Simulation summary

Calculations on BiCeN2Np in I4mm with r²SCAN yield an imaginary part of the interband dielectric function at 3 eV of 9.4 and an imaginary part of the interband dielectric function at 5 eV of 7.2.